Calculated properties

the study of doping limits (r2SCAN+rVV10, against HSE06's band edges) gives orthorhombic HgCd<sub>2</sub>Te<sub>2</sub>Se in #36 an n-type doping limit below the conduction band minimum of -0.32 eV and a p-type doping limit relative to the valence band maximum of -0.22 eV.